DFT results

Task: estimate the r2SCAN+SOC result for Nb2AgLiTe6 (C2/m).
Answer: calculated energy gap 0.00 eV

Q: What does WC give for beta-Ni4Mo (1 1 0) (4.1 Å thick film)?
A: The density of states within about 0.2 eV of the Fermi energy is 1.412 states/eV per atom.

Q: What does DFT-PBE give for a neutral native Li interstitial (Li_i) in ordered LiCl0.5Br0.5 (P4/mmm) (32-atom simulation cell)?
A: The maximum host-atom displacement Δr_max is 0.803 Å.

Q: What does revPBE give for TiGeO4 (0 1 0) (Cmmm) (12.9 Å thick film)?
A: The conduction band minimum below the vacuum level is 6.18 eV.

Q: What does PBEsol+SOC give for a (001)-oriented film of MoGe2 (≈12 Å thick, Ge → Si substitution at the outermost Ge sites)?
A: The density of states within about 0.2 eV of the Fermi energy is 0.540 states/eV per atom.

Task: estimate the PET-OMAD-S (machine-learned potential) result for Hf3CN2 (I4/mmm).
Answer: bulk modulus B0 252 GPa

Q: What does PBE+D3(BJ) give for a two-dimensional structure of VHf2Se6 (C2/m) (1 ML)?
A: The formation energy from the elements is -0.96 eV atom⁻¹.

Task: estimate the DFT-PBE result for TiMg2GeO6 (R3).
Answer: formation energy from the elements -2.50 eV atom⁻¹

Task: estimate the DFT-PBEsol result for rutile-type SiO2.
Answer: lattice parameter a 4.197 Å and c lattice constant 2.679 Å
Experiment gives it a = 4.18 Å (stishovite, 296 K, X-ray diffraction).

Task: estimate the DFT-PBE result for a Bi substitutional on Sb (Bi_Sb) in Pt3SrBa2Sb3 (R32) (1-in-12 replacement).
Answer: density of states within about 0.4 eV of the Fermi energy 0.546 states/eV per atom

Task: estimate the DFT-PBEsol result for ordered TiGe0.5Si1.5 (P2/c).
Answer: formation energy from the elements -0.62 eV atom⁻¹

Q: What does r2SCAN+rVV10 give for a (110) film of RuNiSi2 (about 8 Å thick, with V for the outermost Ru)?
A: The magnetic moment per atom is 0.23 μ_B/atom.